Calculated properties

InTe (R3m), sheet, 2 layers | PBE+D3(BJ) | CBM depth below vacuum 4.04 eV
InS (C2/m), neutral S interstitial, under +1% of biaxial strain in the (001) plane, 36-atom cell, In-rich | r2SCAN+rVV10 (remark: doubtful: it includes the strain energy of another functional's geometry) | E_f 2.31 eV
rhombohedral InAlTe3 (indium aluminum telluride) (R-3, no. 148), Sn on the Al site, substituted fraction x = 1/6 | DFT (PBEsol) | substitution energy 0.90 eV
Ta2WMoP4 (Amm2), neutral Ta vacancy (site 2 of 2), 24-atom cell, from the pure elements | r2SCAN+SOC (remark: doubtful: it includes the strain energy of another functional's geometry) | E_f 3.44 eV
tetragonal GeO (P4/nmm, no. 129), neutral Ge vacancy, Ge-rich environment, 32 atoms per supercell | optB88-vdW (remark: doubtful: the cell's symmetry or starting geometry may have kept it from a lower structure) | E_f 2.04 eV
rhombohedral ordered Hf0.6Zr0.4C (R-3m, no. 166) | DFT (PBE) | mean density of states in a window of roughly ±0.4 eV centred on E_F 0.155 states/eV per atom | G_H 176.2 GPa | aggregate Young's modulus Y (VRH) 422.2 GPa | elastic stiffness c11 464.0 GPa | elastic stiffness c12 112.4 GPa | elastic stiffness c13 123.0 GPa
monoclinic ordered HfS0.5Se1.5 (Pm, no. 6), nanosheet, N = 2 layers | rev-vdW-DF2 | m_h* (harmonic average over directions) 0.189 m_e
orthorhombic Y2Sc3N5 (yttrium scandium nitride) (Immm, no. 71), (010) surface plane, 9.3 Å slab | DFT (PBE) | IP 3.29 eV
trigonal CaCd2As2 (calcium cadmium arsenide) (P-3m1, no. 164), (11-20) surface plane, 8.9 Å slab | DFT (PBE) | CBM depth below vacuum 3.87 eV
tetragonal Hf2CN (P4/mmm, no. 123) | DFT (PBE) (remark: doubtful) | mean density of states in a window of roughly ±0.4 eV centred on E_F 0.228 states/eV per atom | enthalpy of mixing ΔH_mix from the Fm-3m end members HfC and HfN -59.03 meV per atom
tetragonal Hf3C2N (001) surface (I4/mmm, no. 139), 20.6 Å slab | PET-MAD-S 1.6 (machine-learned potential) | surface energy σ 1.93 J/m2
monoclinic GaSe (gallium selenide) (C2/m, no. 12), nanosheet, N = 2 layers | r2SCAN+D3(BJ) | m_h* (harmonic average over directions) 2.223 m_e
beta′-AgZn (Pm-3m, no. 221) | DFT (PBE) | lattice parameter a 3.184 Å | ρ_calc 8.911 g/cm³ | avg. NN distance r_NN 2.758 Å | mean separation ⟨d⟩ between silver and its 8 closest neighbors 2.758 Å; vs experiment: a = 3.16 Å (β', B2, medium-temperature phase)
hexagonal NbMoN2 (niobium molybdenum nitride) (P-6m2, no. 187), (11-20) surface plane, 5.8 Å slab | PET-OMAD-S (machine-learned potential) | surface energy σ 2.35 J/m2
Ga2AsSb (P3m1), (11-20) surface, 6.2 Å film | DFT (r2SCAN) | avg. NN distance r_NN 2.488 Å | extent of the slab's atomic coordinates along the surface normal 4.843 Å | min. internuclear distance 2.411 Å
3C-SiC (110) surface (F-43m, no. 216), 15.5 Å thick hydrogen-passivated film | DFT-LDA | IP 5.22 eV